Calculated properties

r2SCAN predicts that Mn5FePt2Ni8 (P-1) (-1% biaxial strain in the (001) plane) (remark: doubtful: this method may have relaxed the cell to another structure than the given one) has an average volume per atom of 12.2 A^3/atom. r2SCAN predicts that an ultrathin sheet of HfZrS2Te2 (+1% uniaxial strain in its plane, at right angles to a shortest lattice vector) has an E_strain of 0.756 meV/atom and a uniaxial stress (tension positive) of 0.641 N/m. PBEsol predicts that lithium barium orthosilicate (I-42m) has a lowest optical-branch frequency at the BZ center (negative for an imaginary mode) of 137.5 1/cm, an average ε∞ of 3.234, a directionally averaged long-wavelength refractive index of 1.798 and a linear birefringence (e-ray index minus o-ray index) of 0.023. r2SCAN+D3(BJ) gives C18H10Te2 (P2_1/c) an average nearest-neighbor distance at the 2-coordinate Te site of 2.085 Å. PET-OMat-S (machine-learned potential) gives In5N3As2 (C2) a lowest optical-branch frequency at the BZ center (negative for an imaginary mode) of 70.48 1/cm. PBEsol predicts that LiTaTe2 (P6_3/mmc) has an electron band mass of 0.40 m_e. SCAN+rVV10 predicts that NpFe2Si2 (I4/mmm) (+4.5% biaxial strain in the (001) plane, other dimensions held) (remark: doubtful) has a magnetic moment per atom of 0.10 Bohr magnetons per atom. MS-B86bl gives B2Al2NP3 (P3m1) a DOS near EF (about ±0.2 eV) of 0.049 states/eV per atom. r2SCAN predicts that SrPdNiGa5 (Imm2) (+6.75% shear strain between [100] and [001]) has a theoretical bandgap energy of 0.00 eV. PBEsol gives Nb4Co3PtSi8 (I-42m) a theoretical bandgap energy of 0.00 eV. SCAN gives BaCu2SiTe4 (I222) a theoretical bandgap energy of 0.19 eV. r2SCAN gives K4F3Br (Pmmm) a formation energy of -2.62 eV atom⁻¹.